Calculated properties

At the r²SCAN level, the calcium molybdenum technetium oxide Ca2MoTc2O12 (space group C2/c, monoclinic) shows an elastic shear modulus of 25 GPa and a Young's modulus E of 62 GPa. At the r²SCAN level, MgPd5Si (space group P4/mmm) shows an elastic shear modulus of 54 GPa and a Young's modulus E of 144 GPa. At the r²SCAN level, bismuth copper oxysulfide (space group P4/nmm, tetragonal) shows an elastic shear modulus of 37 GPa and a Young's modulus E of 99 GPa. At the r²SCAN level, the hafnium zirconium oxide Hf3Zr5O15 (space group Fmm2, orthorhombic) shows an elastic shear modulus of 54 GPa and a Young's modulus E of 148 GPa. According to r²SCAN+rVV10, SrLi2GeTe4 (space group I-42m, tetragonal) has an elastic shear modulus of 15 GPa and a Young's modulus E of 38 GPa. According to r²SCAN, Ca5Ag2Sn4 intermetallic (space group Pbam, orthorhombic) has an elastic shear modulus of 24 GPa and a Young's modulus E of 60 GPa. According to r²SCAN, FeMnTaScSi2 (space group Pmc21, orthorhombic) has an elastic shear modulus of 92 GPa and a Young's modulus E of 230 GPa. At the r²SCAN+rVV10 level, MoTeF10 (space group P21, monoclinic) shows an elastic shear modulus of 7 GPa and a Young's modulus E of 17 GPa. At the r²SCAN level, ZrTi2N3 (space group P-3m1) shows an elastic shear modulus of 179 GPa and a Young's modulus E of 442 GPa. According to r²SCAN, Lu2Ru2Sn intermetallic (space group C2/c, monoclinic) has an elastic shear modulus of 43 GPa and a Young's modulus E of 114 GPa. According to r²SCAN, Al6InAg24GdF48 (space group P-1, triclinic) has an elastic shear modulus of 11 GPa and a Young's modulus E of 32 GPa. At the r²SCAN+rVV10 level, Sb2SeS2 (space group C2/m, monoclinic) shows an elastic shear modulus of 14 GPa and a Young's modulus E of 34 GPa. At the r²SCAN level, the indium titanium oxide In4TiO8 (space group R3, rhombohedral) shows an elastic shear modulus of 51 GPa and a Young's modulus E of 135 GPa. According to r²SCAN+rVV10, Zr2As (space group I4/mmm) has an elastic shear modulus of 55 GPa and a Young's modulus E of 144 GPa. At the r²SCAN level, Sc2YSbO7 (space group Cmcm, orthorhombic) shows an elastic shear modulus of 106 GPa and a Young's modulus E of 268 GPa. According to PBEsol, the barium palladium silicide BaPdSi (space group P213, cubic) has an elastic shear modulus of 26 GPa and a Young's modulus E of 69 GPa.